First-principles data

Q: What does r2SCAN meta-GGA give for a substrate-free layer, 0.7 nm thick, parallel to the (100) plane of orthorhombic Ru2Si in Pnma (16-atomic-layer slab, Ru-terminated on both sides, unrelaxed spacing of 0.18 Å to the subsurface Si layer) (remark: magnetic here, unlike the bulk, perhaps spuriously)?
A: The relaxed interlayer spacing (layers 1 and 2 from the top) is 0.399 Å, the relaxed interlayer spacing (layers 2 and 3 from the top) is 0.291 Å and the relaxed interlayer spacing (layers 3 and 4 from the top) is 0.307 Å.

Q: What does r2SCAN meta-GGA give for a substrate-free layer, 0.83 nm thick, parallel to the (110) plane of cubic osmium monosilicide in Pm-3m (4-atomic-layer-thick film)?
A: The relaxed interlayer spacing (layers 1 and 2 from the top) is 2.061 Å, the relaxed interlayer spacing (layers 2 and 3 from the top) is 2.061 Å and the relaxed interlayer spacing (layers 3 and 4 from the top) is 2.061 Å.

Task: estimate the r2SCAN meta-GGA result for a free-standing 0.64 nm thick (110) film of AuAl2 in Fm-3m (3 atomic layers).
Answer: relaxed interlayer spacing (layers 1 and 2 from the top) 2.110 Å and relaxed interlayer spacing (layers 2 and 3 from the top) 2.110 Å

Task: estimate the r2SCAN meta-GGA result for a substrate-free layer, 0.71 nm thick, parallel to the (111) plane of cubic gold in Fm-3m (thickness: 3 atomic layers, adsorbate: H (ordered, top side only), coverage: 6.8 atoms/nm²) (remark: the adsorbed layer is unstable against desorbing as molecules).
Answer: relaxed interlayer spacing (layers 1 and 2 from the top) 2.478 Å and relaxed interlayer spacing (layers 2 and 3 from the top) 2.413 Å

Task: estimate the r2SCAN meta-GGA result for a free-standing 0.71 nm thick (0001) film of WC in P-6m2 (5 atomic layers, both faces W-terminated, with 6.8 F atoms/nm² adsorbed in an ordered layer on the top face).
Answer: relaxed interlayer spacing (layers 1 and 2 from the top) 1.340 Å, relaxed interlayer spacing (layers 2 and 3 from the top) 1.458 Å and relaxed interlayer spacing (layers 3 and 4 from the top) 1.426 Å

Task: estimate the r2SCAN meta-GGA result for a substrate-free layer, 0.83 nm thick, parallel to the (110) plane of orthorhombic hafnium disilicide in Cmcm (14-layer slab, Si-terminated on both sides, outermost Si–Si interlayer spacing 0.38 Å before relaxation).
Answer: relaxed interlayer spacing (layers 1 and 2 from the top) 0.320 Å, relaxed interlayer spacing (layers 2 and 3 from the top) 0.979 Å and relaxed interlayer spacing (layers 3 and 4 from the top) 0.404 Å

Q: What does r2SCAN meta-GGA give for a substrate-free layer, 1.17 nm thick, parallel to the (001) plane of tetragonal molybdenum disilicide in I4/mmm (slab of 9 atomic layers cleaved to leave Si 1.29 Å above the underlying Mo plane on each face, upper face carrying an ordered array of 9.7 N adatoms per nm²)?
A: The relaxed interlayer spacing (layers 1 and 2 from the top) is 1.329 Å, the relaxed interlayer spacing (layers 2 and 3 from the top) is 1.262 Å and the relaxed interlayer spacing (layers 3 and 4 from the top) is 1.330 Å.

Task: estimate the r2SCAN meta-GGA result for a free-standing 3.96 nm thick (010) film of ZrSi2 in Cmcm (26 atomic layers, both faces Si-terminated and cut 2.14 Å above the next Zr layer).
Answer: relaxed interlayer spacing (layers 1 and 2 from the top) 2.236 Å, relaxed interlayer spacing (layers 2 and 3 from the top) 0.660 Å and relaxed interlayer spacing (layers 3 and 4 from the top) 1.586 Å

Task: estimate the r2SCAN meta-GGA result for a substrate-free layer, 0.67 nm thick, parallel to the (10-11) plane of hexagonal titanium in P63/mmc (6-atomic-layer slab, Ti-terminated on both sides with an unrelaxed first interlayer spacing of 0.37 Å) (remark: magnetic here, unlike the bulk, perhaps spuriously).
Answer: relaxed interlayer spacing (layers 1 and 2 from the top) 0.372 Å, relaxed interlayer spacing (layers 2 and 3 from the top) 1.772 Å and relaxed interlayer spacing (layers 3 and 4 from the top) 0.311 Å

Q: What does r2SCAN meta-GGA give for a substrate-free layer, 1.22 nm thick, parallel to the (100) plane of cubic PtAl in P213 (10-atomic-layer slab, both surfaces Al/Pt-terminated and cut 0.92 Å above the next Al/Pt layer, ordered F adlayer on the top surface at 4.2 atoms/nm²)?
A: The relaxed interlayer spacing (layers 1 and 2 from the top) is 0.861 Å, the relaxed interlayer spacing (layers 2 and 3 from the top) is 1.552 Å and the relaxed interlayer spacing (layers 3 and 4 from the top) is 0.897 Å.